According to DFT-r2SCAN, rock-salt magnesium selenide (space group Fm-3m, #225) (uniaxially strained by +2.4% along [001]) has an E(ε) − E(0) of 3.601 meV/atom and a σ (uniaxial, tension positive) of 2.255 GPa. According to DFT-PBEsol, wurtzite zinc monoxide (shear strain of +1.5% between the [1-100] and [11-20] directions) has an E(ε) − E(0) of 0.325 meV/atom and a τ_shear of 0.589 GPa. At the PET-OMat-S (machine-learned potential) level, B3N2P (space group I-4m2, #119) (uniaxially strained by +4.5% along [100]) shows an E(ε) − E(0) of 21.65 meV/atom and a σ (uniaxial, tension positive) of 19.30 GPa. According to PET-OMAD-S (machine-learned potential), beta-hafnium molybdate (-1% biaxial strain parallel to (001)) has an E(ε) − E(0) of 1.583 meV/atom and an average in-plane stress (tensile positive) of -2.039 GPa. At the MACE-MPA-0 (machine-learned potential) level, manganese fluorotitanate (space group Fm-3m, #225) (uniaxially strained by -1% along [111]) shows an E(ε) − E(0) of 0.191 meV/atom and a σ (uniaxial, tension positive) of -0.376 GPa. At the DFT (LDA) level, BaBi2O4 (space group C2/m) (+2.4% biaxial strain in the (100) plane) shows an E(ε) − E(0) of 4.667 meV/atom and an average in-plane stress (tensile positive) of 1.720 GPa. At the MACE-MPA-0 (machine-learned potential) level, MgNi2Al intermetallic (space group P4/mmm, #123) (uniaxially strained by +2.25% along [110]) shows an E(ε) − E(0) of 2.661 meV/atom and a σ (uniaxial, tension positive) of 2.943 GPa. At the r2SCAN+rVV10 level, dilead trioxide (space group P21/c, #14) (+3% [100] uniaxial strain, lateral dimensions fixed) shows an E(ε) − E(0) of 6.163 meV/atom and a σ (uniaxial, tension positive) of 4.135 GPa. According to HISS, alpha′-Ag3In (space group Pm-3m) (+3.38% shear strain between [001] and [110]) (remark: doubtful) has an E(ε) − E(0) of 3.697 meV/atom. According to MS0, MgZn2S3 (space group I-4m2) (+1.5% shear strain between [001] and [110]) has an E(ε) − E(0) of 0.483 meV/atom and a τ_shear of 0.567 GPa. According to DFT-PBEsol, CoAs2 (space group P21/c) (+1% uniaxial strain along [010], other dimensions held) has an E(ε) − E(0) of 1.625 meV/atom and a σ (uniaxial, tension positive) of 3.426 GPa. According to DFT-PBEsol, Ga2AlP2As (space group I-4m2, #119) (-1.5% biaxial strain parallel to (001)) has an E(ε) − E(0) of 4.152 meV/atom and an average in-plane stress (tensile positive) of -2.010 GPa. At the PET-OMat-S (machine-learned potential) level, tin germanide (SnGe) (space group R-3m, #166) (+1% biaxial strain parallel to (0001)) shows an E(ε) − E(0) of 1.665 meV/atom and an average in-plane stress (tensile positive) of 0.859 GPa. At the DFT-r2SCAN level, gallium aluminum nitride (GaAl2N3) (space group Imm2, #44) (+1.5% [001] uniaxial strain, lateral dimensions fixed) shows an E(ε) − E(0) of 2.084 meV/atom and a σ (uniaxial, tension positive) of 4.445 GPa. According to PBEsol+D3(BJ), fluorite-type SrCl2 (space group Fm-3m) (-0.8% uniaxial strain along [110]) has an E(ε) − E(0) of 0.227 meV/atom and a σ (uniaxial, tension positive) of -0.278 GPa. At the PET-OMat-S (machine-learned potential) level, yttrium scandium indium nitride (Y2ScInN4) (space group Cmmm, #65) (+1.2% biaxial strain parallel to (001)) shows an E(ε) − E(0) of 4.099 meV/atom and an average in-plane stress (tensile positive) of 3.979 GPa. According to DFT (LDA), LaBiAl2O6 (space group R3) (+1% biaxial strain in the (0001) plane) has an E(ε) − E(0) of 2.881 meV/atom and an average in-plane stress (tensile positive) of 4.276 GPa. At the MACE-MPA-0 (machine-learned potential) level, TiNiGa intermetallic (space group P-62m, #189) (+1% biaxial strain parallel to (10-10)) shows an E(ε) − E(0) of 1.645 meV/atom and an average in-plane stress (tensile positive) of 1.853 GPa. According to DFT-PBEsol, Na2Ga2O2SSe (space group Pm, #6) (-2% biaxial strain parallel to (001)) has an E(ε) − E(0) of 4.451 meV/atom and an average in-plane stress (tensile positive) of -1.901 GPa. According to PET-OMat-S (machine-learned potential), SiGe (space group Pmma, #51) (+4.5% biaxial strain in (010), no Poisson relaxation) has an E(ε) − E(0) of 45.45 meV/atom and an average in-plane stress (tensile positive) of 6.651 GPa. At the PET-OMat-S (machine-learned potential) level, Zr3GeO8 (space group I-42m, #121) (shear strain of +1.5% between the [001] and [110] directions) shows an E(ε) − E(0) of 0.229 meV/atom and a τ_shear of 0.413 GPa. At the MACE-MPA-0 (machine-learned potential) level, tin germanide (SnGe3) (space group P3m1, #156) (uniaxially strained by -1% along [11-20]) shows an E(ε) − E(0) of 0.651 meV/atom and a σ (uniaxial, tension positive) of -0.797 GPa. At the DFT-PBEsol level, AlB3N4 (space group P-4m2, #115) (uniaxially strained by +3% along [110]) shows an E(ε) − E(0) of 8.626 meV/atom and a σ (uniaxial, tension positive) of 14.25 GPa. According to MACE-MPA-0 (machine-learned potential), Zn4InGaO7 (space group P63/mmc) (+1.2% biaxial strain in the (0001) plane) has an E(ε) − E(0) of 2.510 meV/atom and an average in-plane stress (tensile positive) of 2.655 GPa.